First-principles data

compound & functional & remark & result \\
\hline
P63/mmc LiNbO2(0001) on Pbam Ca2SnO4(010) & r2SCAN+rVV10 & - & work of separation 1.89 J/m²; shortest distance across 1.78 Å; interface dipole -0.98 eV \\
Cd(0001)/V-terminated VB₂(0001) (aluminium diboride structure) & r2SCAN+rVV10 & - & work of separation 3.07 J/m²; work of adhesion (at most twice the metal's surface energy) 0.92 J/m²; contact angle 0 degrees; spacing 2.31 Å \\
WB(001) deposited on CaMg₂As₂(0001) & r2SCAN+rVV10 & this method failed a lab check: work of separation & work of separation 1.29 J/m² \\
Ge(110) deposited on ScAlO₃(100) & r2SCAN+rVV10 & - & work of separation 0.99 J/m²; shortest distance across 1.91 Å; interface dipole 0.96 eV \\
PtTe(0001) deposited on ZrSiO₄(100) & r2SCAN+rVV10 & this method failed a lab check: work of separation & work of separation 0.37 J/m² \\
F-43m GaSb(100) on Pnma CuSbS2(001) & r2SCAN+rVV10 & - & work of separation 0.55 J/m²; shortest distance across 2.34 Å; interface dipole 0.35 eV \\
P63mc CuI(10-10) on I4/m Ga2Te5(100) & r2SCAN+rVV10 & - & work of separation 0.18 J/m²; shortest distance across 2.53 Å; interface dipole 0.34 eV \\
Cmcm TiSi2(001) on R3m MoS2(0001) & r2SCAN+rVV10 & this method failed a lab check: work of separation & work of separation 0.58 J/m² \\
Ag(111)/RhSi(110) (FeSi structure) & r2SCAN+rVV10 & - & work of separation 2.22 J/m²; work of adhesion (at most twice the metal's surface energy) 2.22 J/m²; contact angle 38 degrees; spacing 1.86 Å \\
Pd(111) deposited on Ta₂C(011̄1) & r2SCAN+rVV10 & - & work of separation 4.35 J/m²; shortest distance across 2.27 Å; contact potential 0.76 eV \\
In₂O₃(100) deposited on RbCaF₃(100) & r2SCAN+rVV10 & - & work of separation 0.82 J/m²; shortest distance across 2.13 Å; interface dipole 2.45 eV \\
HfS₂(0001) deposited on Ba₃Nb₂O₈(0001) & r2SCAN+rVV10 & - & work of separation 0.33 J/m²; shortest distance across 3.46 Å; interface dipole 0.98 eV \\
W(110)/InTaO₄(010) (wolframite structure) & r2SCAN+rVV10 & this method failed a lab check: a work of adhesion's change between two substrates & work of separation 2.12 J/m²; work of adhesion (at most twice the metal's surface energy) 2.12 J/m²; contact angle 117 degrees \\
Nb₂Se₃(101̄) deposited on Ca₃SnO(110) & r2SCAN+rVV10 & this method failed a lab check: work of separation & work of separation 1.04 J/m² \\
Ba₂PdF₆(100) deposited on RbO(001) & r2SCAN+rVV10 & - & work of separation 0.45 J/m²; shortest distance across 2.77 Å; interface dipole 3.64 eV \\
F-43m ScAuSn(110) on Pnma Sb2Se3(100) & r2SCAN+rVV10 & - & work of separation 1.27 J/m²; shortest distance across 2.60 Å; interface dipole -0.41 eV \\
FeNi₃(110) deposited on Cu₂SiS₃(010) & r2SCAN+rVV10 & this method failed a lab check: work of separation & work of separation 2.50 J/m² \\
Cmcm HfGe2(010) on I4/mmm Ba3In2O6(001) & r2SCAN+rVV10 & this method failed a lab check: work of separation & work of separation 1.83 J/m² \\
CdCN₂(011̄2) deposited on MoSe₂(0001) & r2SCAN+rVV10 & - & work of separation 0.38 J/m²; shortest distance across 3.11 Å; interface dipole 0.22 eV \\
SrGd₂O₄(001) deposited on tetragonal ZrO₂(100) & r2SCAN+rVV10 & - & work of separation 2.09 J/m²; shortest distance across 2.09 Å; interface dipole 0.00 eV \\
Sb(0001) deposited on VIr₃(110) & r2SCAN+rVV10 & - & work of separation 3.25 J/m²; shortest distance across 2.66 Å; contact potential -0.43 eV \\
Au(111) on BaWO4(001) (scheelite structure) & r2SCAN+rVV10 & this method failed a lab check: a work of adhesion's change between two substrates & work of separation 0.49 J/m²; work of adhesion (at most twice the metal's surface energy) 0.49 J/m²; contact angle 127 degrees \\
CoGa₃(100) deposited on HfN(100) & r2SCAN+rVV10 & - & work of separation 2.10 J/m²; shortest distance across 2.02 Å; contact potential 2.07 eV \\
Fd-3m ScNi2(100) on I4/mmm Ca4P2O(001) & r2SCAN+rVV10 & this method failed a lab check: work of separation & work of separation 1.89 J/m² \\